| formula | case | theory | rise of the SiCl (at 4.82 fs) [Å] | rise of the SiCl (at 9.72 fs) [Å] | rise of the SiCl (at 14.73 fs) [Å] | rise of the SiCl (at 20.75 fs) [Å] | rise of the SiCl (at 26.05 fs) [Å] | rise of the SiCl (at 32.43 fs) [Å] |
|---|---|---|---|---|---|---|---|---|
| SiO₂ α-cristobalite (101) with 4.9 Q3 silanols per nm², subsequently modified by adding 0.6 HCl per nm² | recoil ejection of SiCl from the surface, COM kick to SiCl along the outward normal, E_recoil = 41.5 eV, 3 Si-O bonds to slab, group's Si at depth 3.51 Å from topmost atom, A_cell = 1.63 nm², T = 0 K, one run | r2SCAN molecular dynamics | 0.53 | 1.05 | 1.53 | 2.06 | 2.51 | 3.03 |